Simulation summary

DFT (r2SCAN) predicts that TbCu4Al8 (space group I4/mmm) has an energy below which phonons contribute half of the electrical resistivity at 77 K of 14 meV.

DFT (r2SCAN) predicts that Sc3As2S (space group Immm) has an energy below which phonons contribute half of the electrical resistivity at 77 K of 22 meV.

DFT (r2SCAN) gives Heusler MgNi2In (space group Fm-3m) an energy below which phonons contribute half of the electrical resistivity at 77 K of 11 meV.

DFT (r2SCAN) predicts that CsC8 (space group P6/mmm) has an energy below which phonons contribute half of the electrical resistivity at 77 K of 4.2 meV.